[PBE] HfZrTi2O8 in C222, -3% uniaxial strain along [010]: strain energy = 4.837 meV per atom, uniaxial stress σ (positive in tension) = -3.813 GPa
[PET-OMat-S (machine-learned potential)] VPt3 in Pm-3m, -1.5% biaxial strain in the (111) plane: strain energy = 9.894 meV per atom, half-trace of the in-plane stress tensor (compression negative) = -7.466 GPa
[PET-OMAD-S (machine-learned potential)] AlScYN3 in Imm2, under uniaxial strain of -1.2% in the [001] direction: strain energy = 1.972 meV per atom, uniaxial stress σ (positive in tension) = -4.701 GPa
[LDA] 2H-tin disulfide in P-3m1, -0.8% equibiaxial strain in (0001): strain energy = 1.347 meV per atom, half-trace of the in-plane stress tensor (compression negative) = -1.260 GPa
[LDA] Be2MgP2 in P-3m1, under uniaxial strain of -0.8% in the [11-20] direction: strain energy = 0.545 meV per atom, uniaxial stress σ (positive in tension) = -1.568 GPa
[SevenNet-0 (machine-learned potential)] TaNb5As2P4 in Imm2, +0.5% uniaxial strain along [001]: strain energy = 0.180 meV per atom, uniaxial stress σ (positive in tension) = 0.672 GPa
[PBE+D3(BJ)] Mo3WS7Se in P3m1, under uniaxial strain of -3% in the [1-100] direction: strain energy = 11.70 meV per atom, uniaxial stress σ (positive in tension) = -7.083 GPa
[GFN1-xTB (tight binding)] Si3Ge2Sn in P3m1, under uniaxial strain of +1% in the [1-100] direction: strain energy = 0.676 meV per atom, uniaxial stress σ (positive in tension) = 0.899 GPa
[PBEsol] Sn3Ge2SiN8 in Pm, +2% equibiaxial strain in (001): strain energy = 7.833 meV per atom, half-trace of the in-plane stress tensor (compression negative) = 4.524 GPa
[MACE-MPA-0 (machine-learned potential)] AlGaInScO6 in R3, +1.5% equibiaxial strain in (0001): strain energy = 5.617 meV per atom, half-trace of the in-plane stress tensor (compression negative) = 5.411 GPa
[SevenNet-0 (machine-learned potential)] Bi2OsFeI2 in P2/m, +1.5% equibiaxial strain in (100): strain energy = 1.264 meV per atom, half-trace of the in-plane stress tensor (compression negative) = 0.519 GPa
[PET-OMat-S (machine-learned potential)] Hf6CN5 in P-3m1, under uniaxial strain of +1% in the [1-100] direction: strain energy = 1.258 meV per atom, uniaxial stress σ (positive in tension) = 3.389 GPa
[LDA] MgCaF4 in Cmmm, +3.6% [100] uniaxial strain, lateral dimensions fixed: strain energy = 9.322 meV per atom, uniaxial stress σ (positive in tension) = 6.158 GPa
[rev-vdW-DF2] ordered GeTe0.5Se0.5 in Pmc21, under uniaxial strain of -2.4% in the [100] direction (remark: doubtful): strain energy = 2.117 meV per atom
[PBEsol] Zr2SSe2Te, two-dimensional structure, +1% equibiaxial in-plane strain: strain energy = 1.515 meV per atom, avg. in-plane σ_2D (tension > 0) = 0.668 N/m
[optB88-vdW] GaTlSeTe in R3m, sheared by +1.2% between the [1-100] and [0001] axes (remark: doubtful: it includes the strain energy of another functional's geometry): strain energy = 0.195 meV per atom